We ran DFT-r2SCAN on tetragonal MgZrZn [P4/nmm, no. 129] (+3% shear strain between [100] and [001]) and found that its mean distance to the nearest neighbour is 2.832 Å, its shortest distance from Mg to its first shell of neighbours is 2.785 Å and its longest distance from Mg to its first shell of neighbours is 3.216 Å.

We ran DFT-r2SCAN on rhombohedral Ti₂VNi₃ [R3̄m, no. 166] (on the lattice of Zr2VNi3) and found that its mean distance to the nearest neighbour is 2.569 Å and its mean distance from the Ti site to its 16 nearest neighbours is 2.950 Å.

We ran DFT-r2SCAN on orthorhombic La₂Cu₂AlInGa₄ [Pmm2, no. 25] (+1.5% biaxial strain in the (100) plane, other dimensions held) and found that its mean distance to the nearest neighbour is 2.631 Å, its shortest distance from Ga to its first shell of neighbours is 2.431 Å and its longest distance from Ga to its first shell of neighbours is 3.068 Å.

When cubic TiRuRhTl [F4̄3m, no. 216] (on the lattice of TiRuRhAl) is calculated with DFT-r2SCAN, the mean distance to the nearest neighbour is 2.621 Å and the mean distance from the Tl site to its 8 nearest neighbours is 2.621 Å.

We ran DFT-r2SCAN on L12 TiAl3 [Pm-3m] (+1.5% biaxial strain in the (001) plane, other dimensions held) and found that its mean distance to the nearest neighbour is 2.817 Å, its shortest distance from Al to its first shell of neighbours is 2.817 Å and its longest distance from Al to its first shell of neighbours is 2.838 Å.

We ran DFT-PBEsol on tetragonal Ni₃Fe [I4/mmm, no. 139] (on the lattice of Ni3Sn) and found that its mean distance to the nearest neighbour is 2.578 Å and its mean distance from the Fe site to its 12 nearest neighbours is 2.603 Å.

We ran DFT-r2SCAN on AgSe [I4/m] (+2.4% uniaxial strain along [001], other dimensions held) and found that its mean distance to the nearest neighbour is 2.548 Å, its shortest distance from Ag to its first shell of neighbours is 2.548 Å and its longest distance from Ag to its first shell of neighbours is 2.720 Å.

When orthorhombic MgIn₂SiSn₂ [Ibam, no. 72] (on the lattice of MgIn2GaSn2) is calculated with DFT-r2SCAN, the mean distance to the nearest neighbour is 2.912 Å and the mean distance from the Si site to its 12 nearest neighbours is 3.129 Å.